Simulation summary

According to a collision-limit estimate on CCSD(T)//PBE0-D3(BJ), the gas-phase reaction AlPhCl2 → AlCl2 + Ph (remark: not checked against measurements) has a log10 of the upper-bound first-order rate constant (s⁻¹) in the high-pressure limit at 200 °C of -24.0, a log10 of the upper-bound first-order rate constant (s⁻¹) in the high-pressure limit at 300 °C of -16.4 and a log10 of the upper-bound first-order rate constant (s⁻¹) in the high-pressure limit at 400 °C of -11.1.
According to a collision-limit estimate on ωB97M-V//PBE0-D3(BJ), the gas-phase reaction La(C5Me5)3 → La(C5Me5)2 + C5Me5 (remark: not checked against measurements; the functionals disagree widely) has a log10 of the upper-bound first-order rate constant (s⁻¹) in the high-pressure limit at 200 °C of -10.8, a log10 of the upper-bound first-order rate constant (s⁻¹) in the high-pressure limit at 300 °C of -4.8 and a log10 of the upper-bound first-order rate constant (s⁻¹) in the high-pressure limit at 400 °C of -0.6.
At the a collision-limit estimate on r2SCAN-D4//PBE0-D3(BJ) level, the gas-phase reaction Sr(NEt2)2 → Sr(NEt2) + NEt2 (remark: not checked against measurements) shows a log10 of the upper-bound first-order rate constant (s⁻¹) in the high-pressure limit at 200 °C of -8.4, a log10 of the upper-bound first-order rate constant (s⁻¹) in the high-pressure limit at 300 °C of -3.7 and a log10 of the upper-bound first-order rate constant (s⁻¹) in the high-pressure limit at 400 °C of -0.3.
At the a collision-limit estimate on ωB97M-V//PBE0-D3(BJ) level, the gas-phase reaction ZnMe2(NMe3) → ZnMe2 + NMe3 (remark: not checked against measurements) shows a log10 of the upper-bound first-order rate constant (s⁻¹) in the high-pressure limit at 200 °C of 12.9.